Calculated properties

| Formula | Case | Theory | Remark | Electric quadrupole interaction constant C_Q(⁶⁷Zn) [MHz] |
|---|---|---|---|---|
| amorphous 1:3:6 indium-gallium-zinc oxide | Zn atom (bonded to 4 O; 3.79 Å from the defect) at an O vacancy (charge +2; the missing O was bonded to 1 In and 3 Zn; nearest metals Zn at 2.2 Å, Zn at 2.2 Å, Zn at 2.3 Å, In at 2.4 Å and Zn at 3.0 Å) | HSE06 on r2SCAN geometries | such values missed their lab check; a learned potential made the glass; includes a lasting rearrangement of the glass | 25.7 |
| amorphous Ga-Zn oxide (Ga:Zn = 1:5) | Zn atom (bonded to 4 O; 3.96 Å from the defect) at an O vacancy holding two H (charge 0; as two H on metals; the missing O was bonded to 4 Zn; nearest metals Zn at 1.6 Å, Zn at 2.1 Å, Zn at 2.1 Å, Zn at 2.7 Å and Zn at 3.5 Å) | LAK on r2SCAN geometries | such values missed their lab check; a learned potential made the glass; includes a lasting rearrangement of the glass | 24.2 |
| a-InZnO (In:Zn = 2:1) | Zn atom (bonded to 4 O at 1.95 to 2.03 Å), non-defective cell, melt-quench realization 3 | HSE06 on r2SCAN geometries | such values missed their lab check; a learned potential made the glass | -8.3 |
| a-InZnO (In:Zn = 1:5) | Zn atom (bonded to 4 O and 1 H; to 4 O without the defect; 1.68 Å from the defect) at an O vacancy holding two H (charge 0; as two H on metals; the missing O was bonded to 4 Zn; nearest metals Zn at 1.9 Å, Zn at 1.9 Å, Zn at 2.3 Å, Zn at 2.4 Å and Zn at 3.1 Å) | HSE06 on r2SCAN geometries | such values missed their lab check; a learned potential made the glass | 30.0 |